{"compound": "Tl2TiO3 (thallium titanium oxide)", "space_group": "Pnma, No. 62", "method": "derived from AMSET without the carriers' screening of phonons (r2SCAN's bands fitted to HSE06's, with spin-orbit coupling), and from the phonons' Boltzmann equation (r2SCAN+U)", "peak figure of merit with holes at 300 K for the calculated lattice": 0.1089}
{"compound": "Hg5 S4 Te1(10-10) slab", "space_group": "P3m1, No. 156", "method": "r2SCAN+rVV10", "surface energy [J/m²]": 0.26}
{"compound": "Ge1 Te4 Zr1", "space_group": "Cmc21, No. 36", "method": "r2SCAN+rVV10", "lattice thermal conductivity along a at 300 K by the Boltzmann equation in r2SCAN [W/(m K)]": 7.42, "lattice thermal conductivity along b at 300 K by the Boltzmann equation in r2SCAN [W/(m K)]": 1.03, "lattice thermal conductivity along c at 300 K by the Boltzmann equation in r2SCAN [W/(m K)]": 2.69, "free path beyond which half of the heat is carried at 300 K by the Boltzmann equation in r2SCAN [nm]": 50.8, "mean lattice thermal conductivity with one isotope of each element at 300 K by the Boltzmann equation in r2SCAN [W/(m K)]": 3.79, "share of the heat-carrying phonons' scattering that is by four-phonon collisions at 300 K by the Boltzmann equation in r2SCAN [%]": 4.7}
{"compound": "Cl2 Fe2 Mg1 Mo2 O8", "space_group": "C2/m, No. 12", "method": "Boltzmann equation in r2SCAN+U", "remark": "without scattering by spins", "ratio of the best direction's lattice thermal conductivity to the worst's at 300 K by the Boltzmann equation in r2SCAN+U": 1.10, "lattice thermal conductivity in its worst direction at 300 K by the Boltzmann equation in r2SCAN+U [W/(m K)]": 1.83, "mean lattice thermal conductivity in r2SCAN+U at 300 K [W/(m K)]": 1.92}